DFT results

| crystal | symmetry | functional | ΔHf [eV per atom] |
|---|---|---|---|
| Hf2Zr3TiN6 | P-62m, #189 | SevenNet-l3i5 (machine-learned potential) | -1.68 |